Within DFT-PBEsol, Na2PtO3 (C2/m) is found to have an average Pt-site bond length (6 nearest neighbors) of 2.056 angstrom.

Within r²SCAN+rVV10, ZrPt3SSe7 (Cm) is found to have an average Pt-site bond length (6 nearest neighbors) of 2.512 angstrom.